Calculated properties

Crystal, Symmetry, Theory, Result
CuLiRbF6, "Imma, no. 74", r²SCAN, field gradient Vzz (Rb) -0.90 ×10²¹ V/m²; field gradient's asymmetry (Rb) 0.60; quadrupole coupling size (Rb) 2.89 MHz; highest NQR line (Rb) 1.53 MHz; field gradient Vzz (Li) -0.26 ×10²¹ V/m²; field gradient's asymmetry (Li) 0.00
Cs6Br2Cl3F, "C2/m, no. 12", r²SCAN+rVV10, field gradient Vzz (Br) 0.76 ×10²¹ V/m²; field gradient's asymmetry (Br) 0.20; quadrupole coupling size (Br) 5.71 MHz; highest NQR line (Br) 2.87 MHz; field gradient Vzz (F) -0.67 ×10²¹ V/m²; field gradient's asymmetry (F) 0.56
TiZrCa2N4, "P2/m, no. 10", r²SCAN, field gradient Vzz (Zr) 3.29 ×10²¹ V/m²; field gradient's asymmetry (Zr) 0.15; quadrupole coupling size (Zr) 14.0 MHz; highest NQR line (Zr) 4.18 MHz; field gradient Vzz (Ti) -1.13 ×10²¹ V/m²; field gradient's asymmetry (Ti) 0.92
C14H18N2OS, P-1, r²SCAN+rVV10, field gradient Vzz (O) 17.1 ×10²¹ V/m²; field gradient's asymmetry (O) 0.70; quadrupole coupling size (O) 10.6 MHz; highest NQR line (O) 2.95 MHz; field gradient Vzz (S) 21.8 ×10²¹ V/m²; field gradient's asymmetry (S) 0.54
CrTeS, "F-43m, no. 216", r²SCAN, field gradient Vzz (Cr) -1.89 ×10²¹ V/m²; field gradient's asymmetry (Cr) 0.16; quadrupole coupling size (Cr) 6.87 MHz; highest NQR line (Cr) 3.45 MHz; field gradient Vzz (Te) 18.2 ×10²¹ V/m²; field gradient's asymmetry (Te) 0.10
AlIrLa, "Pbcm, no. 57", r²SCAN, field gradient Vzz (La) -9.91 ×10²¹ V/m²; field gradient's asymmetry (La) 0.76; quadrupole coupling size (La) 49.3 MHz; highest NQR line (La) 9.92 MHz; field gradient Vzz (Al) -2.43 ×10²¹ V/m²; field gradient's asymmetry (Al) 0.07
UCuKS3, "Cmcm, no. 63", r²SCAN, field gradient Vzz (K) -0.56 ×10²¹ V/m²; field gradient's asymmetry (K) 0.12; quadrupole coupling size (K) 0.822 MHz; highest NQR line (K) 0.412 MHz; field gradient Vzz (Cu) 0.72 ×10²¹ V/m²; field gradient's asymmetry (Cu) 0.31
RbPbIBr2, P4/mbm, r²SCAN+rVV10, field gradient Vzz (I) 27.1 ×10²¹ V/m²; field gradient's asymmetry (I) 0.00; quadrupole coupling size (I) 451 MHz; highest NQR line (I) 135 MHz; field gradient Vzz (Br) 17.6 ×10²¹ V/m²; field gradient's asymmetry (Br) 0.17
Zr6CsCI14, "Cmce, no. 64", r²SCAN+rVV10, field gradient Vzz (Cs) -3.14 ×10²¹ V/m²; field gradient's asymmetry (Cs) 0.23; quadrupole coupling size (Cs) 0.260 MHz; highest NQR line (Cs) 0.056 MHz; field gradient Vzz (C) -0.71 ×10²¹ V/m²; field gradient's asymmetry (C) 0.00
Al2ZnS4, "P-42m, no. 111", r²SCAN, field gradient Vzz (Zn) -1.61 ×10²¹ V/m²; field gradient's asymmetry (Zn) 0.00; quadrupole coupling size (Zn) 4.74 MHz; highest NQR line (Zn) 1.42 MHz; field gradient Vzz (Al) 0.35 ×10²¹ V/m²; field gradient's asymmetry (Al) 0.17
Zr4Mn2In5, P2/m, r²SCAN, field gradient Vzz (Mn) -5.07 ×10²¹ V/m²; field gradient's asymmetry (Mn) 0.33; quadrupole coupling size (Mn) 40.5 MHz; highest NQR line (Mn) 11.9 MHz
Mo2LaRbO8, "P4/nnc, no. 126", r²SCAN, field gradient Vzz (Rb) 4.45 ×10²¹ V/m²; field gradient's asymmetry (Rb) 0.00; quadrupole coupling size (Rb) 14.4 MHz; highest NQR line (Rb) 7.18 MHz; field gradient Vzz (La) 7.58 ×10²¹ V/m²; field gradient's asymmetry (La) 0.00
Co2Ni8Zn, C2/m, r²SCAN, field gradient Vzz (Co) 1.67 ×10²¹ V/m²; field gradient's asymmetry (Co) 0.86; quadrupole coupling size (Co) 17.0 MHz; highest NQR line (Co) 3.35 MHz; field gradient Vzz (Zn) -0.13 ×10²¹ V/m²; field gradient's asymmetry (Zn) 0.56
FeHCl4, "P2_1/m, no. 11", r²SCAN+U+rVV10, field gradient Vzz (Fe) -7.05 ×10²¹ V/m²; field gradient's asymmetry (Fe) 0.69; field gradient Vzz (H) 2.54 ×10²¹ V/m²; field gradient's asymmetry (H) 0.02; quadrupole coupling size (H) 0.175 MHz; highest NQR line (H) 0.132 MHz
C6H10GdN3O11P2, "C2/c, no. 15", r²SCAN+rVV10, field gradient Vzz (Gd) 6.47 ×10²¹ V/m²; field gradient's asymmetry (Gd) 0.97; quadrupole coupling size (Gd) 199 MHz; highest NQR line (Gd) 114 MHz; field gradient Vzz (P) 3.95 ×10²¹ V/m²; field gradient's asymmetry (P) 0.25
Mo3As7, Im-3m, r²SCAN, field gradient Vzz (Mo) -0.83 ×10²¹ V/m²; field gradient's asymmetry (Mo) 0.00; quadrupole coupling size (Mo) 0.443 MHz; highest NQR line (Mo) 0.133 MHz
Na2SrMgP2O8, "C2/c, no. 15", r²SCAN, field gradient Vzz (P) -1.92 ×10²¹ V/m²; field gradient's asymmetry (P) 0.42
La5Al5Sn, P-6m2, r²SCAN, field gradient Vzz (Sn) 3.11 ×10²¹ V/m²; field gradient's asymmetry (Sn) 0.00
K2Ge3Br8, "C2/m, no. 12", r²SCAN+rVV10, field gradient Vzz (K) -1.27 ×10²¹ V/m²; field gradient's asymmetry (K) 0.05; quadrupole coupling size (K) 1.85 MHz; highest NQR line (K) 0.925 MHz
C3H5NO, P21/c, r²SCAN+rVV10, field gradient Vzz (O) -13.0 ×10²¹ V/m²; field gradient's asymmetry (O) 0.65; quadrupole coupling size (O) 8.07 MHz; highest NQR line (O) 2.26 MHz; field gradient Vzz (N) -5.33 ×10²¹ V/m²; field gradient's asymmetry (N) 0.39
CdYbGe, "P-62m, no. 189", r²SCAN, field gradient Vzz (Cd) -3.75 ×10²¹ V/m²; field gradient's asymmetry (Cd) 0.28
IrNi2, "P-3m1, no. 164", r²SCAN, field gradient Vzz (Ni) 1.04 ×10²¹ V/m²; field gradient's asymmetry (Ni) 0.00; quadrupole coupling size (Ni) 4.08 MHz; highest NQR line (Ni) 2.04 MHz
BiPdSnO6, P-31c, r²SCAN, field gradient Vzz (Bi) -6.67 ×10²¹ V/m²; field gradient's asymmetry (Bi) 0.00; quadrupole coupling size (Bi) 68.1 MHz; highest NQR line (Bi) 11.3 MHz; field gradient Vzz (Sn) 5.52 ×10²¹ V/m²; field gradient's asymmetry (Sn) 0.00
BaCa2LaCo, P4/mmm, r²SCAN, field gradient Vzz (Co) 4.88 ×10²¹ V/m²; field gradient's asymmetry (Co) 0.00; quadrupole coupling size (Co) 49.6 MHz; highest NQR line (Co) 10.6 MHz